K2ClI (R-3m) / LDA / lattice constant a: 4.543 Å / lattice constant c: 22.53 Å / density: 2.976 g/cm³ / mean distance to the nearest neighbour: 3.163 Å
magnesium cadmium zinc oxide Mg2CdZn5O8 (Cm) / r²SCAN / lattice constant a: 21.83 Å / lattice constant b: 3.287 Å / lattice constant c: 5.711 Å / density: 5.167 g/cm³ / mean distance to the nearest neighbour: 1.982 Å / β of the conventional cell: 105.0 °
Ta-Nb-W compound Ta2NbW3 (Cmmm), -2% biaxial strain in the (001) plane / r²SCAN / lattice constant a: 3.161 Å / lattice constant b: 4.506 Å / lattice constant c: 13.95 Å / density: 16.82 g/cm³ / mean distance to the nearest neighbour: 2.752 Å / shortest distance from Ta to its first shell of neighbours: 2.752 Å
tantalum tungsten molybdenum selenide TaW2MoSe8 (P3m1), -1.2% biaxial strain in the (0001) plane / PBE+D3(BJ) / lattice constant a: 3.278 Å / lattice constant c: 25.53 Å / density: 8.922 g/cm³ / mean distance to the nearest neighbour: 2.541 Å / shortest distance from Se to its first shell of neighbours: 2.527 Å / longest distance from Se to its first shell of neighbours: 2.568 Å